| formula | space group | system | functional | magnetization M [μB per atom] | experiment |
|---|---|---|---|---|---|
| FeB | Pnma | (001) surface, 7.9 Å film | DFT (PBEsol) | 0.80 | - |
| (11-20)-oriented CrCdSTe surface | #156 | film 3.8 angstroms in thickness | DFT (PBE) | 1.00 | - |
| HfMoWTiO8 | #6 | - | SCAN | 0.25 | - |
| (1 1 0)-oriented MnCuInAl surface | #99 | film 4.2 angstroms in thickness | DFT (PBE) | 0.86 | - |
| VAlO3 | R-3 | (0001) surface, 13.6 Å film | DFT (PBEsol) | 0.40 | - |
| Co | - | (111) film, about 8 Å thick, with Rh for the outermost Co | PBE+rVV10L | 1.20 | - |
| Fe3Ni2 | - | (001) surface slab, thickness ≈ 13 Å, indexed as {100} in the underlying tetragonal cell, Co substituted for the outermost Ni | DFT-LDA | 1.82 | - |
| rutile chromium dioxide | #136 | - | DFT (PBEsol) | 0.67 | saturation moment per atom 0.67 μB (rutile, magnetization) |
| (0 1 0)-oriented lead chromate surface | #65 | film 13.4 angstroms in thickness | DFT (PBEsol) | 0.32 | - |
| (1 1 0)-oriented D03 Fe3Ga surface | #225 | film 8.0 angstroms in thickness | DFT-LDA | 1.60 | - |
| (1 1 0)-oriented FeCoPd surface | #107 | film 3.9 angstroms in thickness | DFT (PBEsol) | 1.79 | - |
| LiCo3Fe3Si4 | #160 | - | WC | 0.52 | - |